Crystal & Symmetry & System & lab value & Functional & Remark & Result \\
\hline
NbRh & P2/m & (001) surface & - & r2SCAN & - & surface formation energy 2.26 J/m² \\
CaAu2Si & P21/c & - & - & r2SCAN & - & average volume per atom 19.6 A^3/atom \\
LiTl$_{2}$Er$_{2}$W$_{4}$O$_{16}$ & P1 & - & - & r2SCAN+U & 4f moments left out; the magnetic order is undecided & magnetic moment 0.04 μB/atom \\
Ag2SeO4 & Fddd & - & - & r2SCAN & - & magnetic moment 0.00 μB/atom \\
Ni$_{2}$TiSn & Fm-3m & - & - & PBEsol & - & G-modulus 41 GPa; Young's modulus 114 GPa \\
CeMoN$_{2}$ & Pnma & - & - & r2SCAN & - & magnetic moment 0.00 μB/atom \\
SrGa5 & P6/mmm & - & - & r2SCAN+rVV10 & - & bulk modulus (K) 55 GPa; G-modulus 18 GPa; Young's modulus 48 GPa \\
Sc6WO12 & R-3 & Ru on Sc's site & - & the study of a defect in HSE06 (with r2SCAN's lattice and size correction) & - & HSE06 donor ionization energy 2.01 eV; E$_{A}$ − E$_{VBM}$ of the defect (HSE06) 3.79 eV; ionisation energy of the defect's deepest level with respect to the nearer band edge (HSE06) 2.01 eV \\
Ta$_{2}$Fe$_{3}$Ga & P6$_{3}$/mmc & - & - & r2SCAN & - & magnetic moment 0.00 μB/atom \\
cubic SrZrO$_{3}$ & Pm-3m & - & - & DD-r2SCANH with spin-orbit coupling & - & theoretical band gap E$_{g}$ 5.89 eV \\
SrPdF5 & C2/c & - & - & r2SCAN+rVV10 & - & density 5.24 g/cm³; decomposition energy (negative if stable) 29 meV/atom; cohesive energy (E$_{coh}$) 4.24 eV atom⁻¹ \\
Cs8K8Pb15RhCl48 & P-1 & - & - & HSE06 & - & theoretical band gap E$_{g}$ 2.22 eV \\
Zr$_{5}$N$_{2}$ & C2/c & - & - & r2SCAN & - & Wulff shape elongation 1.11; flatness of the crystal's equilibrium form 1.02; largest {hkl} Wulff area fraction 25 %; mean surface energy of the equilibrium morphology 1.941 J/m²; formation energy of a 5 nm nanoparticle -0.900 eV atom⁻¹; equilibrium morphology sphericity 0.95 \\
Cu16HgZn7Ge8S32 & P-42m & (112) surface & - & r2SCAN & may be polar & surface formation energy 0.64 J/m² \\
Ba$_{2}$Cd$_{3}$Bi$_{4}$ & Cmce & - & - & r2SCAN+rVV10 & - & G-modulus 19 GPa; Young's modulus 50 GPa \\
CuInOS & C2/m & - & - & r2SCAN & - & bulk modulus K 93 GPa \\
SrCo$_{2}$F$_{6}$ & P-31m & - & - & r2SCAN+rVV10 & - & heat of formation -2.90 eV atom⁻¹ \\
LuTa3O9 & P21/m & - & - & HSEsol & - & magnetic moment 0.00 μB/atom \\
AgAsSe & Pnma & - & - & HSE06 & - & theoretical minimum direct energy gap 0.10 eV; bandgap calculated with spin–orbit coupling (SOC) 0.00 eV \\
ScMg$_{3}$Au$_{2}$ & Pmc2$_{1}$ & - & - & r2SCAN & - & magnetic moment 0.00 μB/atom \\
LaAsO4 & I41/a & - & LaAsO4 (P21/c): formation enthalpy -1556.9 kJ/mol (298 K) & r2SCAN & - & heat of formation -2.60 eV atom⁻¹ \\
Mg$_{2}$CdSe$_{3}$ & Cc & - & - & HSE06 & - & theoretical minimum direct energy gap 2.83 eV; bandgap calculated with spin–orbit coupling (SOC) 2.70 eV; density 4.05 g/cm³; decomposition energy (negative if stable) 5 meV/atom \\
ZrTiC2 & R-3m & - & - & PBEsol & - & bulk modulus K 248 GPa \\
alpha-NiMoO4 & C2/m & - & - & r2SCAN & - & bulk modulus K 142 GPa \\